DFT results

With BEEF-vdW, we obtain for a (010) film of Mg2ZnSi (about 8 Å thick (on the ordered crystal's own axes), with Al for the outermost Mg) a DOS within ~0.2 eV of EF of 0.399 states/eV per atom.
With DFT (LDA), we obtain for Ti2V2Mn in I4/mmm a DOS within ~0.2 eV of EF of 1.223 states/eV per atom.
Calculations on GdLa2O3 in P-3m1 with HSEsol yield a DOS within ~0.2 eV of EF of 0.382 states/eV per atom, a degree of spin polarisation around EF of -1.00 % and a largest on-site spin moment of 6.989 μ_B.
With DFT-HSE06, we obtain for a (110)-oriented slab of Ba4Mg5Y (approximately 12 Å thick, indexed in the ordered unit cell, with La on the outermost Ba sites) a DOS within ~0.2 eV of EF of 0.845 states/eV per atom.
Calculations on the CoPtCu2(110) surface in P4mm (3.8 Å thick film) with HISS yield a DOS within ~0.2 eV of EF of 0.308 states/eV per atom and a largest on-site spin moment of 2.499 μ_B.
Calculations on SnGe8C in R3m with SOGGA yield a DOS within ~0.2 eV of EF of 0.106 states/eV per atom.
Calculations on Au3Ag4In2 in C2/m with HSEsol+SOC yield a DOS within ~0.2 eV of EF of 0.267 states/eV per atom.
Calculations on the MgRh2Si(001) surface in Cmcm (14.0 Å thick film) with DFT-PBEsol yield a DOS within ~0.2 eV of EF of 0.496 states/eV per atom.
With DFT-PBEsol, we obtain for the VMn2Ga(110) surface in Fm-3m (8.1 Å thick film) (remark: doubtful) a DOS within ~0.2 eV of EF of 0.867 states/eV per atom, a degree of spin polarisation around EF of -38.85 % and a largest on-site spin moment of 2.470 μ_B.
With DFT-PBEsol, we obtain for the (10-10) surface of Pt3Pd2Cu in P-3m1 (9.4 Å film) a DOS within ~0.2 eV of EF of 1.550 states/eV per atom.
With optPBE-vdW, we obtain for the Zr3Ru2NiGa3(10-10) surface in P-62m (12.3 Å thick film) a DOS within ~0.2 eV of EF of 0.716 states/eV per atom.
Calculations on the Rh5Si3(010) surface in Pbam (5.1 Å thick film) with DFT-r2SCAN yield a DOS within ~0.2 eV of EF of 0.633 states/eV per atom.
Calculations on the MgNbCo2(110) surface in P4/mmm (4.3 Å thick film) with DFT-PBEsol yield a DOS within ~0.2 eV of EF of 0.912 states/eV per atom and a largest on-site spin moment of 0.000 μ_B.
Calculations on the (001) surface of IrAg2Zn8 in Immm (5.7 Å film) with DFT-HSE06 yield a DOS within ~0.2 eV of EF of 0.273 states/eV per atom.
With DFT-PBEsol, we obtain for Ti2Mo2N3 in I4/mmm a DOS within ~0.2 eV of EF of 0.385 states/eV per atom, a Hill shear modulus of 181.2 GPa, a Young's modulus E in the Hill approximation of 454.2 GPa, an elastic tensor component C11 of 666.5 GPa, an elastic tensor component C12 of 101.6 GPa and an elastic tensor component C13 of 138.7 GPa.
Calculations on the LaAg2Si2(100) surface in I4/mmm (6.4 Å thick film) with SCAN+rVV10 (remark: doubtful) yield a DOS within ~0.2 eV of EF of 0.436 states/eV per atom.
Calculations on MgMnAu2 in P4/mmm with DFT-r2SCAN yield a DOS within ~0.2 eV of EF of 0.349 states/eV per atom, a ⟨vF⟩ of 9.224 10⁵ m/s, a degree of spin polarisation around EF of -25.18 % and a largest on-site spin moment of 4.199 μ_B.
Calculations on MgZr2Mo in P4/mmm with DFT-r2SCAN yield a DOS within ~0.2 eV of EF of 0.898 states/eV per atom and a ⟨vF⟩ of 3.333 10⁵ m/s.
Calculations on the (11-20) surface of Ti4InGeC2 in P-6m2 (6.2 Å film) with DFT-PBEsol yield a DOS within ~0.2 eV of EF of 0.717 states/eV per atom.
Calculations on the YGe3(110) surface in Cmcm (11.8 Å thick film) with DFT-HSE06 yield a DOS within ~0.2 eV of EF of 0.336 states/eV per atom.
Calculations on a (100)-oriented slab of Rh6CoPt2 (approximately 11 Å thick, indexed in the ordered unit cell, with Cu on the outermost Rh sites) with DFT-HSE06 yield a DOS within ~0.2 eV of EF of 0.542 states/eV per atom, a degree of spin polarisation around EF of 3.76 % and a largest on-site spin moment of 2.461 μ_B.
With DFT-PBEsol, we obtain for the hafnium mononitride(10-10) surface in P63/mmc (8.1 Å thick film) (remark: doubtful) a DOS within ~0.2 eV of EF of 0.347 states/eV per atom.
Calculations on the (101) surface of Hf4MoPd in P4/mmm (9.4 Å film) with DFT-r2SCAN yield a DOS within ~0.2 eV of EF of 1.200 states/eV per atom.
Calculations on SnGe2 in Imma with DFT-PBEsol yield a DOS within ~0.2 eV of EF of 0.096 states/eV per atom.
With DFT-PBEsol, we obtain for Sr3In4Ge2 in C2/m a DOS within ~0.2 eV of EF of 0.241 states/eV per atom, a Hill shear modulus of 26.20 GPa, a Young's modulus E in the Hill approximation of 64.88 GPa, a νH of 0.238, a longitudinal wave velocity of the polycrystalline aggregate of 3.618 km s⁻¹ and a S-wave velocity of the polycrystalline material of 2.122 km s⁻¹.
Calculations on the Co4PtAl5(110) surface in P4/mmm (7.9 Å thick film) with DFT (LDA) yield a DOS within ~0.2 eV of EF of 0.791 states/eV per atom, a degree of spin polarisation around EF of -0.99 % and a largest on-site spin moment of 0.194 μ_B.
Calculations on the (100) surface of SrScHfPt2 in I-4m2 (6.8 Å film) with rev-vdW-DF2 yield a DOS within ~0.2 eV of EF of 0.937 states/eV per atom.
With WC, we obtain for Ir2PdGa3 in P4/mmm a DOS within ~0.2 eV of EF of 0.245 states/eV per atom.
Calculations on TiRhPtZn in I-4m2 with vdW-DF2 yield a DOS within ~0.2 eV of EF of 0.371 states/eV per atom and a ⟨vF⟩ of 5.448 10⁵ m/s.
Calculations on the Ba4In2O(001) surface in I41/amd (22.8 Å thick film) with BEEF-vdW yield a DOS within ~0.2 eV of EF of 0.881 states/eV per atom.
Calculations on the Ca3Mg2In3(010) surface in Immm (9.8 Å thick film) with HSE12s yield a DOS within ~0.2 eV of EF of 0.421 states/eV per atom.
With DFT-r2SCAN, we obtain for CrCoPt2 in I4/mmm (remark: not the ground state) a DOS within ~0.2 eV of EF of 0.690 states/eV per atom, a ⟨vF⟩ of 3.319 10⁵ m/s, a degree of spin polarisation around EF of 10.71 % and a largest on-site spin moment of 2.682 μ_B.